diamond cubic elemental silicon, H interstitial next to substitutional Ge, charge 0, spin 1/2, about C3v symmetry, nucleus: Si with 4 Si at 2.33 to 2.36 Å, 3.52 Å from the atom with the most spin, mean of 3 alike | r²SCAN on HSE06 geometries (remark: this charge is never the stable one; probably depends on the cell's size; rough, as it's sensitive to the k-mesh; the isotropic part lacks core polarization) | isotropic ²⁹Si hyperfine parameter A_iso -8.73 MHz | A_dip(²⁹Si) (A∥ = A_iso + 2A_dip) 0.60 MHz
4H-carborundum, F at the C position next to B at the C position, 4H polytype, charge +1, spin 1/2, on the quasi-cubic site of C and the quasi-cubic site of C, about C1 symmetry, nucleus: Si with 3 C at 1.84 to 1.86 Å, with the most spin | r²SCAN on HSE06 geometries (remark: this charge is never the stable one; the isotropic part lacks core polarization) | isotropic ²⁹Si hyperfine parameter A_iso -215 MHz | A_dip(²⁹Si) (A∥ = A_iso + 2A_dip) -44.9 MHz